Formula  Symmetry  System  Theory  Remark  Result
GaPtLaAg2  I4mm  -  DFT (r2SCAN)  -  density of states within about 0.2 eV of the Fermi level 0.347 states/eV per atom; Drude plasma energy (mean over directions) 3.978 eV; Drude plasma energy (in the basal plane) 3.998 eV; Drude plasma energy (along c) 3.937 eV; resistivity times mean free path, ρλ (mean over directions) 20.07 10⁻¹⁶ Ω m²; resistivity times mean free path, ρλ (in the basal plane) 19.22 10⁻¹⁶ Ω m²
RhAsS  P213  -  DFT (r2SCAN)  -  bulk modulus 155 GPa
Cu5Cr  Cmmm  -  DFT (PBEsol)  not the ground state  net magnetic moment 0.6 μB/atom
Cu3Ir2Pt  P-6m2  under biaxial strain of +2.25% in the (0001) plane, other dimensions fixed  hybrid DFT (HSE06)  -  calculated band gap 0.0 eV
Ta3Ir5  Amm2  -  MACE-MPA-0 (machine-learned potential)  -  formation energy -0.6 eV/atom
Al5NP3As  R3m  -  hybrid DFT (HSE06)  -  calculated band gap 0.7 eV
AuCaBaP  F-43m  -  PBEsol+D3  -  hole mass (harmonic mean over directions) 0.264 m_e
MoBiN3  Pmc21  -  PET-OMat-S+D3(BJ) (machine-learned potential)  -  formation energy 0.1 eV/atom
MoWFe8  Cmmm  -  DFT (PBEsol)  doubtful: it relaxed to a cell whose proportions differ from the given one's by over 8%  net magnetic moment 1.7 μB/atom
ordered Cd1.5Zn0.5Au  P4/mmm  -  hybrid DFT (HSE06)  -  density of states within about 0.2 eV of the Fermi level 0.233 states/eV per atom
MgCsSb  P4/nmm  -  DFT (LDA)  -  lowest optical phonon at the zone centre (negative if imaginary) 54.23 cm⁻¹
RhZrMg  P4/nmm  -  DFT (PBEsol)  -  phonon-limited resistivity at 300 K 24 μΩ cm
MgCd4TeS4  Imm2  -  BEEF-vdW  -  calculated band gap 0.8 eV
Pt4Zr3P4  I-42m  -  DFT (PBEsol)  -  lowest optical phonon at the zone centre (negative if imaginary) 55.55 cm⁻¹
KBrCl2  R-3m  -  DFT (LDA)  -  elastic Debye temperature 179.4 K
Pt10TaHf  C2/m  -  DFT (PBEsol)  -  bulk modulus 270 GPa
NbRb2SeCl5  I4mm  pressurized to 6 GPa  r2SCAN+D3(BJ)  without LO-TO splitting  highest zone-center phonon frequency 371 cm-1
InAl3P2Sb2  Amm2  -  DFT (LDA)  doubtful: the gap is so narrow that the bands may be inverted  mean electron effective mass 0.14 m_e
Al3Ag2Ta  P4mm  -  SOGGA11  -  density of states within about 0.2 eV of the Fermi level 0.452 states/eV per atom
Nb10SnPb  C2/m  -0.75% uniaxial strain along [100]  PET-OMAD-S (machine-learned potential)  without LO-TO splitting  highest zone-center phonon frequency 234 cm-1
Pt5Cr  P4/mmm  -  MACE-MPA-0 (machine-learned potential)  without LO-TO splitting  highest zone-center phonon frequency 243 cm-1
AlCu3  I4/mmm  -  AM05  doubtful: it includes the strain energy of another functional's geometry  energy relative to the Fm-3m structure -20.88 meV/atom
SrRuGa  P4/nmm  -  hybrid DFT (HSE06)  -  density of states within about 0.2 eV of the Fermi level 0.298 states/eV per atom
InZr2C  R3m  fixed Nb2InC cell  DFT (PBEsol)  -  density of states within about 0.2 eV of the Fermi level 0.371 states/eV per atom; mean Fermi velocity 4.301 10⁵ m/s; Drude plasma energy (mean over directions) 3.899 eV; Drude plasma energy (in the basal plane) 4.612 eV; Drude plasma energy (along c) 1.756 eV; resistivity times mean free path, ρλ (mean over directions) 19.02 10⁻¹⁶ Ω m²
SO2  P21  at 1.5 GPa  HSE06+D3  -  lowest optical phonon at the zone centre (negative if imaginary) 66.31 cm⁻¹
In3SbSe2  I4/mmm  +2.4% axial strain along [110] at fixed cross-section  DFT (LDA)  -  density of states within about 0.2 eV of the Fermi level 0.337 states/eV per atom; energy relative to the unstrained cell 4.739 meV/atom; uniaxial stress, positive in tension 2.418 GPa
AuNaK2F6  Fm-3m  -  DFT (r2SCAN)  -  volume 16 Å³/atom
Ti3WSi4  Pmm2  -  DFT (PBEsol)  -  bulk modulus 164 GPa
TiPbSc2O6  R3  under biaxial strain of +3.6% in the (0001) plane, other dimensions fixed  DD-r2SCANH  -  calculated band gap 4.2 eV
C2Br4S2  P21/c  -  r2SCAN+D3(BJ)  without LO-TO splitting  highest zone-center phonon frequency 813 cm-1
ordered Ba0.5Sr0.5Mg2InGa  Amm2  -  PET-OMat-S (machine-learned potential)  -  lowest optical phonon at the zone centre (negative if imaginary) 59.35 cm⁻¹
B2NP  P-4m2  pressurized to 4 GPa  TPSSh  -  calculated band gap 1.1 eV